r²SCAN on rescaled PBEsol geometries gives a suspended (111)-oriented film, 2.26 nm in thickness, of Pt (platinum) (Fm-3m, No. 225) (10 atomic layers) a DOS at EF of 2.15 states/(eV atom).
PBEsol on rescaled r²SCAN geometries gives a freestanding [100]-oriented nanowire, 0.65 nm in diameter, of CoSi (cobalt monosilicide) (P213, No. 198) (14 atoms per repeat, as Co7Si7) (remark: partly reconstructed from the ideal cut) a DOS at EF of 0.824 states/(eV atom).
PBEsol on rescaled r²SCAN geometries gives a free-standing 0.67 nm thick (110) film of W (Im-3m) (3 atomic layers, with 7 F atoms/nm² adsorbed in an ordered layer on the top face) a density of states at the Fermi energy per conductor atom of 0.769 states/(eV atom).
DFT (r2SCAN) gives a free-standing 0.61 nm thick (111) film of CoSi2 (Fm-3m) (6 atomic layers, both faces Si-terminated and cut 0.77 Å above the next Co layer, with 8.2 Cl atoms/nm² adsorbed in an ordered layer on the top face) a density of states at the Fermi energy per conductor atom of 0.230 states/(eV atom).
DFT (r2SCAN) predicts that a suspended (110)-oriented film, 1.13 nm in thickness, of Al (aluminum) (Fm-3m, No. 225) (8 atomic layers) has a DOS at EF of 0.415 states/(eV atom).
r²SCAN on PBEsol geometries gives randomly distributed Si vacancies in RuSi (ruthenium monosilicide) (Pm-3m, No. 221) (6.1 per 100 lattice sites, or 12% of the Si sites) a DOS at EF of 0.40 states/(eV atom).
r²SCAN on PBEsol geometries gives nitrogen atoms randomly occupying carbon lattice sites in TaC (tantalum carbide) (Fm-3m, No. 225) (12.0 per 100 lattice sites, or 24% of the C sites) a DOS at EF of 0.32 states/(eV atom).
PBEsol + non-self-consistent spin-orbit coupling on rescaled r²SCAN geometries gives a freestanding [10-10]-oriented nanowire, 1.16 nm in diameter, of Os (osmium) (P63/mmc, No. 194) (36 atoms per repeat) (remark: functionals differ widely on its moments) a DOS at EF of 1.30 states/(eV atom).